TASK gives V_N near the Al2O3/Al0.25Ga0.75N(0001) interface (in the Al0.25Ga0.75N, 1.5 Å away from interface 1 with Al2O3, gallium face (0001)) (remark: one site in one model; the defect moves or rebonds away from this site; the same calculation in HSE06 missed its lab check) a thermodynamic charge-state transition energy (+1/-1) from the valence band top of Al0.25Ga0.75N of 3.41 eV. r²SCAN predicts that an As-for-Si substitution at a Si dangling bond with three N back-bonds near the interface of Si3N4 on polar Al0.25Ga0.75N surfaces (a-Si3N4/Al0.25Ga0.75N(000-1) N-face, interface 2, 1.0 Å into the a-Si3N4) (remark: one site in one model; the same calculation in HSE06 missed its lab check) has a thermodynamic charge-state transition energy (0/-1) from the valence band top of Al0.25Ga0.75N of 2.83 eV. HISS predicts that a vacant N site near the interface of SiO2 on both polar faces of Al0.25Ga0.75N (5.8 Å into the Al0.25Ga0.75N from interface 2 (N-face (000-1) Al0.25Ga0.75N against SiO2), site bonded to 2 Al + 2 Ga) (remark: one site in one model; a metastable level in HSE06; includes a wider rearrangement of the stack; not converged with the cell's size; an unsure charge correction; the same calculation in HSE06 missed its lab check) has a thermodynamic charge-state transition energy (+3/+2) from the valence band top of Al0.25Ga0.75N of 1.31 eV.